Simulation summary

crystal, symmetry, system, method, remark, ΔE_f [eV/atom]
Rh5PtAl6 intermetallic, "Cmmm, No. 65", -, optB86b-vdW, doubtful: it includes the strain energy of another functional's geometry, -1.0
ScRuSn5 intermetallic, "P4/mmm, No. 123", -, r²SCAN, -, -0.1
Hf3Cr2In3 intermetallic, "Immm, No. 71", -, MACE-MPA-0 (machine-learned potential), not the ground state; doubtful: it relaxed to a cell whose proportions differ from the given one's by over 8%, 0.1
scandium titanium carbide (Sc2TiC2), "C2/m, No. 12", -, AM05, doubtful: it includes the strain energy of another functional's geometry, -0.5
ordered Ti5Zn4In0.5Ga0.5, "I4/mmm, No. 139", -, r2SCAN+SOC, -, -0.2
Y6AgIn5, Cmmm, -, WC, doubtful: it includes the strain energy of another functional's geometry, -0.5
Mo4CrW5Co2 intermetallic, "C2/m, No. 12", -, PET-OMat-S (machine-learned potential), -, 0.3
manganese osmium germanide (Mn4OsGe), "Cmmm, No. 65", -, GGA-PBEsol, doubtful, 0.1
C52H46O4, "P-1, No. 2", -, r2SCAN+rVV10, doubtful: the cell isn't fully relaxed, -0.1
PbFeTeO6, "P-31c, No. 163", -, GGA-PBEsol, -, -1.3
Ag2ZnSnS4, I-42m, -, MS-PBEl, doubtful: it includes the strain energy of another functional's geometry, -0.3
BeIn2SiN4, I-42m, -, DFT-LDA, doubtful: it includes the strain energy of another functional's geometry, -0.7
Sr2IrPt3Tl4 intermetallic, "P-4m2, No. 115", -, vdW-DF-C09, -, -0.2
SrB2O3F2, "P31m, No. 157", -, HSE, doubtful: it includes the strain energy of another functional's geometry, -3.1
V5ReRu4, P4/mmm, -, MACE-MPA-0 (machine-learned potential), -, -0.3
ordered WSe0.25Te1.75, "Pm, No. 6", -, DFT-LDA, doubtful: it includes the strain energy of another functional's geometry, -0.1
MoLiPO, "Pmma, No. 51", -, GGA-PBEsol, -, -1.1
Ti5Nb4Ir intermetallic, "P4/mmm, No. 123", -, GGA-PBEsol, -, -0.1
Sc3HfCd4 intermetallic, "P4/mmm, No. 123", -, r2SCAN+SOC, -, -0.2
Al5InPAs5, "Pmm2, No. 25", -, DFT-LDA, doubtful: it includes the strain energy of another functional's geometry, -0.4
Sr2YO3, P-3m1, P-3m1 order with 17% unlike pairs, SevenNet-l3i5 (machine-learned potential), -, -2.7
Ga2Al2NSb3, C2, -, TM, doubtful: the cell isn't fully relaxed, -0.1
CoCuAl4 intermetallic, "C2/m, No. 12", -, DFT-LDA, -, -0.2
BiIn2SbO8, "Immm, No. 71", -, MACE-MPA-0 (machine-learned potential), -, -1.5
LiVPtHg intermetallic, "F-43m, No. 216", -, DFT-LDA, -, -0.2
scandium indium sulfide (Sc2InS), "P63/mmc, No. 194", -, SG4, -, -1.2
magnesium zirconium nickel antimonide (MgZrNi2Sb2), "R3m, No. 160", -, SevenNet-0 (machine-learned potential), -, -0.6
magnesium zinc carbide (MgZnC), "P4222, No. 93", -, PET-OMat-S (machine-learned potential), -, 0.4
Sc3Ni4Zn2 intermetallic, "C2/m, No. 12", -, DFT-LDA, doubtful: it includes the strain energy of another functional's geometry, -0.4
W2ZnLa2Pb2O12, "R-3, No. 148", -, WC, doubtful: it includes the strain energy of another functional's geometry, -2.3
SeO2Br2, "P4/mmm, No. 123", -, mBEEF, -, 0.0
Lu2GeBr2, "P-3m1, No. 164", -, rev-vdW-DF2, -, -1.5